Compound  Symmetry  Case  Theory  Remark  Result  expt.
Ga4NP2As  P3m1, #156  Ga_As (q = 0), 32-atom cell  HSE  -  near-Fermi-level density of states (DOS, window half-width ≈ 0.4 eV) 0.059 states/eV per atom  -
RhAg8  I4/mmm  -  PET-OMat-S (machine-learned potential)  -  average volume per atom 17.3 Å^3/atom  -
(101) MgY8S4 surface  I4/m, #87  11.0 Å film  DFT-LDA  -  near-Fermi-level density of states (DOS, window half-width ≈ 0.2 eV) 0.910 states/eV per atom  -
At2Br  C2, #5  2D slab, 3 layers  rVV10  -  m_e* 0.49 m0  -
dhcp iron monohydride  P6_3/mmc, #194  -  HISS  doubtful: the run may have ended in a false, metastable or unconverged electronic or spin state  magnetization M 1.43 μB per atom  FeH (ε' (double hcp), P63/mmc): saturation moment per atom 1.1 μB (0 K, approximate, x about 1)
(010) Nb3AsP2 surface  Fdd2, #43  14.3 Å film  HSE  -  calculated smallest valence-to-conduction band gap at the same k-point 0.262 eV  -
(110) CsRbAu2 surface  Amm2, #38  12.1 Å film  revTPSS  -  CBM depth below vacuum 2.16 eV  -
Ca2PbBr6  -  2D slab  r2SCAN+rVV10  -  CBM depth below vacuum 3.34 eV  -
vanadium dioxide(R)  -  (101) facet, 4.8 Å film  WC  -  magnetization M 0.33 μB per atom  -
TiWP2  P-3m1, #164  V_Ti (q = 0), 36-atom cell  BEEF-vdW  -  near-Fermi-level density of states (DOS, window half-width ≈ 0.4 eV) 0.495 states/eV per atom  -
(100) Pd5Sn surface  C2/m, #12  4.1 Å film  GGA-PBEsol  -  electron work function 4.74 eV  -
PtTe  P42/mmc  (101) surface, 10.2 Å film  HISS+SOC  -  VBM depth below vacuum 5.52 eV  -
K3AuSe2  R-3c, #167  -  HSE  -  calculated max. energy gap near E_F 3.013 eV; calculated energy separation between the highest filled and lowest empty states 3.013 eV  -
NbW6Mo  Cmmm, #65  Hf_W (site 2 of 3), 1 in 24  HSE  -  near-Fermi-level density of states (DOS, window half-width ≈ 0.4 eV) 0.334 states/eV per atom  -
YScGa  P4/nmm, #129  Ga_Sc (q = 0), 24-atom cell, from the pure elements  r²SCAN  -  E_f -0.26 eV  -
TaPt4Zn3  P4/mmm, #123  -  MS-B86bl  -  near-Fermi-level density of states (DOS, window half-width ≈ 0.4 eV) 0.346 states/eV per atom  -
(110) Sc2RuSn surface  P4/mmm, #123  4.5 Å film  vdW-DF-cx  -  electron work function 3.83 eV  -
antifluorite dimagnesium carbide  -  -  WC  -  ν_H 0.161; longitudinal sound speed in the polycrystalline material 9.013 km s⁻¹; shear sound speed (polycrystalline) 5.727 km s⁻¹; Debye temperature from elastic constants 791.3 K  -
Sc6Sn2O  Fm-3m  -  MACE-MPA-0 (machine-learned potential)  -  lowest Γ-point phonon frequency excluding acoustic modes (imaginary reported as negative) 109.2 cm^-1  -
(110) BaCaZnIn surface  F-43m, #216  11.1 Å film  HSE  doubtful: it includes the strain energy of another functional's geometry  γ_surf 0.49 J m⁻²  -
(100) CaFePN surface  P4/nmm, #129  7.3 Å film  GGA-PBEsol  -  near-Fermi-level density of states (DOS, window half-width ≈ 0.2 eV) 0.583 states/eV per atom; degree of spin polarisation around E_F -36.36 %; largest local magnetic moment (spin contribution) 1.038 μB  -
Cd4HgS4Te  Cm  (010) surface, 4.2 Å film  GGA-PBEsol  -  calculated band gap 1.90 eV  -
MgCo  Fd-3m  Cu substituting for Co (site 1 of 2), 1 in 12  HSE  doubtful: the cells may differ in a second way, such as a distortion that only some of them made, so their differences needn't come from the stated change  substitution energy -1.14 eV  -
γ-nickel orthosilicate  -  Pd_Ni, 1 in 8  HSE  doubtful  calculated max. energy gap near E_F 2.510 eV; calculated energy separation between the highest filled and lowest empty states 2.510 eV; total magnetization of the cell 12 μB  -